C11H10N2O2 [P21] | hybrid DFT (HSE06) | calculated minimum direct band gap: 4.38 eV | calculated band gap with SOC: 4.38 eV
Nd6Si4S17 [P-1] | DFT (r2SCAN) | electron occupation of the 5d subshell per neodymium atom: 1.7 | electron occupation of the 3p subshell per silicon atom: 2.2 | electron occupation of the 3p subshell per sulfur atom: 4.7 | centroid of the occupied S 3p PDOS (E_VBM = 0): -2.12 eV
HfP2S6 [R3] | r2SCAN+rVV10 | electron occupation of the 5d subshell per hafnium atom: 2.6 | electron occupation of the 3p subshell per phosphorus atom: 2.9 | electron occupation of the 3p subshell per sulfur atom: 4.5 | centroid of the occupied S 3p PDOS (E_VBM = 0): -2.28 eV
InY2P [R-3m] | r2SCAN+rVV10 | average interband ε₂ between 800 and 2500 nm: 13
CuLaBaSe3 [Pnma] | r2SCAN with spin–orbit coupling | SOC-induced valence-band spin splitting: 0.00 meV | spin-splitting coefficient αVB: 0.00 eV Å | magnitude of the conduction-band spin splitting: 0.00 meV | conduction band spin splitting parameter αc: 0.00 eV Å
Sr3WN4 [Pmn21] | r2SCAN shifted to the HSE06 gap | refractive index at 589 nm for light polarized along a: 2.31 | RI at 589 nm (along b): 2.32 | refractive index nc at 589 nm: 2.27
Fr2S2O6 [P63mc] | DFT (r2SCAN) | ΔE_hull: 16 meV atom⁻¹ | crystal density: 4.69 g cm⁻³ | formation enthalpy with spin-orbit coupling: -1.750 eV atom⁻¹
Hf3Sc4O12 [P1] | DFT (r2SCAN) | Bader volume averaged over Sc sites: 8.5 Å^3 | Bader volume averaged over Hf sites: 9.9 Å^3 | Bader volume averaged over O sites: 13.0 Å^3